Calculated properties

r2SCAN+rVV10 run on Y_Hf defect at the head-to-tail 90° (011) domain wall in Pca21 Hf0.5Zr0.5O2, a twin that exchanges b and c, by the operation (a,c,b), cations ordered in planes that alternate along a, charge -1, defect at (0, 0, 0) of the non-polar parent's cell, one defect per 75 Å² of wall, wall moving with oxygen staying in its cation tetrahedron (remark: not checked against measurements) finished: domain-wall motion barrier without the defect, for the same wall area = 0.067 eV
r2SCAN on r2SCAN+rVV10 geometries run on La(Hf) substitutional point defect at the 180° domain wall with (100) wall plane in FE orthorhombic Pca2_1 Hf0.5Zr0.5O2, wall preserving the tetragonal pattern and polar-layer registry, alternating cation layers stacked along c, defect of charge -1 at (0, 0, 0) in the nonpolar parent cell, one per 51 Å² of wall, oxygen shifting only within its metal tetrahedron as the wall advances (remark: not checked against measurements; depends on the cell's width) finished: domain-wall motion barrier without the defect, for the same wall area = 0.292 eV